First-principles data

Within HSE06, Hg4Se3S (Cm) (remark: doubtful: it includes the strain energy of another functional's geometry) is found to have an alloy formation enthalpy from the P63mc parent compounds HgSe and HgS of 5.699 meV atom⁻¹.